Computed values

Formula	Space group	Case	Functional	Remark	Sr self-force constant along the softest principal axis [eV/Å²]	on-site IFC of Sr (intermediate axis) [eV/Å²]	Maximum principal value of the onsite force-constant tensor Φii of the strontium atom [eV/Å²]
diamond (carbon)	-	point defect Sr_C, charge -1, 1 unpaired electron	DFT (r2SCAN)	its structure depends on the supercell's size	23.7	32.1	44.3
3C-silicon carbide	F-43m	point defect Sr_Si, charge +2, 2 unpaired electrons	DFT (r2SCAN)	-	11.7	11.7	12.5